Computed values

1. SrGaSnH (P3m1), +1.6% biaxial strain in the (0001) plane, other dimensions held: PBE+D3(BJ) strain energy E_s 4.664 meV per atom, avg. in-plane stress (+ = tension) 2.034 GPa
2. sodium telluride (Na₂Te) (Fm3̄m), +1.6% strain along the [110] axis, no transverse cell relaxation: PBEsol strain energy E_s 0.687 meV per atom, applied uniaxial stress (σ > 0 for tension) 0.569 GPa
3. rock-salt CaTe (Fm-3m), -2% biaxial strain in the (111) plane: PBE+rVV10L strain energy E_s 5.639 meV per atom, avg. in-plane stress (+ = tension) -1.439 GPa
4. cubic diamond (carbon), under biaxial strain of +2% in the (001) plane, other dimensions fixed: Tersoff (force field) strain energy E_s 16.41 meV per atom, avg. in-plane stress (+ = tension) 22.22 GPa
5. Cd₂CaP₂ (P3̄m1), -1.2% isotropic strain within the (0001) plane: PBE+D4 strain energy E_s 2.896 meV per atom, avg. in-plane stress (+ = tension) -1.777 GPa
6. beta′-AgMg, +0.8% isotropic strain within the (110) plane: PET-OMAD-S (machine-learned potential) strain energy E_s 0.935 meV per atom, avg. in-plane stress (+ = tension) 1.034 GPa
7. antifluorite lithium oxide, under biaxial strain of +2.4% in the (111) plane, other dimensions fixed: PBE+D3 strain energy E_s 5.392 meV per atom, avg. in-plane stress (+ = tension) 4.636 GPa
8. CaF2-type platinum dialuminide, +0.8% isotropic strain within the (110) plane: SevenNet-l3i5 (machine-learned potential) strain energy E_s 0.459 meV per atom, avg. in-plane stress (+ = tension) 0.489 GPa
9. wurtzite zinc telluride, +2.4% strain along the [0001] axis, no transverse cell relaxation: LDA strain energy E_s 5.148 meV per atom, applied uniaxial stress (σ > 0 for tension) 2.470 GPa
10. tetragonal lead titanate, under biaxial strain of -3% in the (001) plane, other dimensions fixed: PET-OMat-S (machine-learned potential) (remark: doubtful: it relaxed to a cell whose proportions differ from the given one's by over 8%) strain energy E_s 22.19 meV per atom, avg. in-plane stress (+ = tension) -9.174 GPa
11. zinc-blende aluminum phosphide (F4̄3m), -4.5% isotropic strain within the (001) plane: SCAN strain energy E_s 39.55 meV per atom, avg. in-plane stress (+ = tension) -7.221 GPa
12. hexagonal diamond Si (P63/mmc), +2% biaxial strain in the (0001) plane: PBE strain energy E_s 10.77 meV per atom, avg. in-plane stress (+ = tension) 4.083 GPa
13. lithium zinc nitride (LiZnN) (F4̄3m), under biaxial strain of +3% in the (111) plane, other dimensions fixed: LDA strain energy E_s 16.59 meV per atom, avg. in-plane stress (+ = tension) 8.947 GPa
14. H2CdO2 (P-3m1), -1% biaxial strain in the (0001) plane: PET-OMAD-S+D3(BJ) (machine-learned potential) strain energy E_s 0.837 meV per atom, avg. in-plane stress (+ = tension) -1.433 GPa
15. CaCN2 (R-3m), +0.8% biaxial strain in the (0001) plane: PET-OMAD-S (machine-learned potential) strain energy E_s 0.617 meV per atom, avg. in-plane stress (+ = tension) 0.846 GPa
16. titanium (Ti) (P6/mmm), +1% strain applied along the [11̄00] axis: PET-OMAD-S (machine-learned potential) strain energy E_s 0.774 meV per atom, applied uniaxial stress (σ > 0 for tension) 1.546 GPa